cubic NiSi2(111)/trigonal MgAl2C2(0001) interface | r2SCAN+rVV10 (remark: this method failed a lab check: work of separation) | work of separation: 1.48 J/m²
cubic Rh(111)/cubic TiW(111) [bcc (111)] interface | r2SCAN+rVV10 | work of separation: 5.87 J/m² | shortest distance across: 2.25 Å | contact potential: 1.96 eV
cubic Co2MnGe(100)/cubic MnSe(100) interface | r2SCAN+rVV10 (remark: this method failed a lab check: work of separation) | work of separation: 2.14 J/m²
cubic Na(110)/orthorhombic LaRhO3(110) interface | r2SCAN+rVV10 (remark: this method failed a lab check: work of separation) | work of separation: 1.88 J/m²
hexagonal Ti2AlN(0001)/cubic Cu(100) interface, fit 2 | r2SCAN+rVV10 | work of separation: 4.46 J/m² | shortest distance across: 2.51 Å | contact potential: 0.289 eV
Fddd BaAu2P4(001) on R-3c InF3(01-12) | r2SCAN+rVV10 | work of separation: 0.655 J/m² | shortest distance across: 1.67 Å | interface dipole: -0.0355 eV
tetragonal TaRu(111)/tetragonal BaTe2(101) interface | r2SCAN+rVV10 (remark: this method failed a lab check: work of separation) | work of separation: 2.56 J/m²
tetragonal AuI(001)/orthorhombic MoO3(100) interface | r2SCAN+rVV10 | work of separation: 0.195 J/m² | shortest distance across: 3.05 Å | interface dipole: -1.62 eV
tetragonal RuO2(100)/cubic CdO(100) interface | r2SCAN+rVV10 (remark: this method failed a lab check: work of separation) | work of separation: 0.760 J/m²
rhombohedral Sr2NI(10-11)/cubic Si(100) interface | r2SCAN+rVV10 | work of separation: 0.694 J/m² | shortest distance across: 2.64 Å | interface dipole: -1.08 eV
R-3m PtCoO2(01-12) on P6/mmm AlB2(10-11) | r2SCAN+rVV10 | work of separation: 2.38 J/m² | shortest distance across: 1.47 Å | contact potential: 0.670 eV
tetragonal BaAu2O4(101)/hexagonal TlInS2(0001) interface | r2SCAN+rVV10 | work of separation: 1.42 J/m² | shortest distance across: 2.20 Å | interface dipole: 0.407 eV
monoclinic CuAl(10-1)/tetragonal La2BiO2(101) interface, fit 2 | r2SCAN+rVV10 | work of separation: 1.44 J/m² | shortest distance across: 1.82 Å | contact potential: 1.10 eV
Pnnm Pd2B(101) on Pmc21 InGaN2(010) [wurtzite (10-10)] | r2SCAN+rVV10 (remark: this method failed a lab check: work of separation) | work of separation: 2.41 J/m²
cubic CaF2(111)/orthorhombic Ca2SnO4(010) interface | r2SCAN+rVV10 | work of separation: 0.990 J/m² | shortest distance across: 2.27 Å | interface dipole: 0.978 eV
hexagonal SrAg5(11-21)/tetragonal TiH2(101) interface | r2SCAN+rVV10 | work of separation: 1.50 J/m² | shortest distance across: 2.04 Å | contact potential: -0.494 eV